With HSE12, we obtain for the Ba-Pt-Cu compound BaPt2Cu2 (space group #139) a volume of 20.1 Å³ per atom.

With LDA, we obtain for the Zn-Pt-Pd compound ZnPtPd2 (space group #123) a volume of 14.0 Å³ per atom.